{"formula": "C7H2F5NO", "sg": "P2_1/c", "xc": "r2SCAN+rVV10", "quadrupole coupling size (N) [MHz]": 2.76, "highest NQR line (N) [MHz]": 2.38}
{"formula": "MnPS3", "sg": "R-3", "xc": "r2SCAN+rVV10", "electron density of states mass [m_e]": 4.8, "effective density of conduction states at 300 K [per cm³]": 2.7e+20, "distance to the next conduction band of its spin [eV]": 0.46, "hole mass [m_e]": 3.9, "hole density of states mass [m_e]": 11, "effective density of valence states at 300 K [per cm³]": 9.7e+20}
{"formula": "RaHfS3", "sg": "Pm-3m", "xc": "r2SCAN+rVV10", "energy above hull [meV/atom]": 0.0, "cohesive energy [eV/atom]": 5.65, "density [g/cm³]": 6.64, "formation energy with spin-orbit coupling [eV/atom]": -2.127}
{"formula": "C8H17BrN2", "sg": "P2_1", "xc": "r2SCAN+rVV10", "energy above hull [meV/atom]": 142, "cohesive energy [eV/atom]": 4.17, "density [g/cm³]": 1.58}
{"formula": "Y3Zn2In2", "sg": "C2/m", "xc": "r2SCAN meta-GGA", "mean Bader charge (Y) [e]": 1.56, "mean Bader charge (Zn) [e]": -0.81, "mean Bader charge (In) [e]": -1.53}
{"formula": "melilite-type Nd2Be2SiO7", "xc": "r2SCAN meta-GGA", "bulk modulus [GPa]": 166}
{"formula": "Ir2AuBe3", "sg": "P4/mmm", "xc": "r2SCAN meta-GGA", "absorption of a small sphere in water (400 to 700 nm) [μm²/μm³]": 20, "absorption of a small sphere in water (700 to 1350 nm) [μm²/μm³]": 4.9}
{"formula": "Ca2Sc2Ge2O", "sg": "I4/mmm", "xc": "r2SCAN meta-GGA", "field gradient Vzz (O) [×10²¹ V/m²]": 0.51, "field gradient's asymmetry (O)": 0.00, "quadrupole coupling size (O) [MHz]": 0.319, "highest NQR line (O) [MHz]": 0.096}